DFT results

When an added Ag atom in cubic cobalt disilicide [No. 225] (on a Co site, having kicked out the Co atom) is calculated with DFT (r2SCAN) (remark: not checked against measurements), the E_f − E_f,min for Ag sites, Co-rich limit bounded by zero native defect formation energy is 0.13 eV, the E_f − E_f,min for Ag sites, Si-rich limit bounded by zero native defect formation energy is 1.07 eV and the E_f − E_f,min for Ag sites at mid-range chemical potentials is 0.60 eV.